Q: What does r2SCAN give for a neutral titanium antisite on the germanium site in TiGeO4 [Cmmm] (24 atoms per supercell)?
A: The mean radial shift ⟨Δr⟩ of the defect's first neighbours (negative if inward) is 0.047 Å and the largest host-atom relaxation distance is 0.063 Å.

Q: What does r2SCAN give for a neutral silver vacancy (site 1 of 2) in Au12Ag3Zn [P4/mmm] (32 atoms per supercell)?
A: The mean radial shift ⟨Δr⟩ of the defect's first neighbours (negative if inward) is -0.048 Å and the largest host-atom relaxation distance is 0.074 Å.

Q: What does PBEsol give for a neutral titanium antisite on the aluminum site in Ti2IrCo2PtAl2 [P-4m2] (32 atoms per supercell)?
A: The mean radial shift ⟨Δr⟩ of the defect's first neighbours (negative if inward) is -0.023 Å and the largest host-atom relaxation distance is 0.043 Å.

Q: What does r2SCAN give for a neutral arsenic vacancy (site 3 of 3) in Ga6AlAs5Sb2 [I-4m2] (28 atoms per supercell)?
A: The mean radial shift ⟨Δr⟩ of the defect's first neighbours (negative if inward) is -0.146 Å and the largest host-atom relaxation distance is 0.989 Å.